First-principles data

crystal & space group & system & functional & remark & electron band mass [mₑ] \\
\hline
BaAl2O4 & P6322 & -1.2% biaxial strain in the (0001) plane & r²SCAN & - & 0.46 \\
Au2N2C2SO & Pm & on the lattice of Ag2N2C2SO & rev-vdW-DF2 & - & 0.75 \\
C$_{18}$H$_{14}$O$_{2}$Se$_{2}$ & P$\bar{1}$, no. 2 & +0.75% (010) biaxial strain & HSE06+D3(BJ) & doubtful & 1.21 \\
C10H6B2F4N4 & C2/m & at 6 GPa & rVV10 & doubtful & 3.77 \\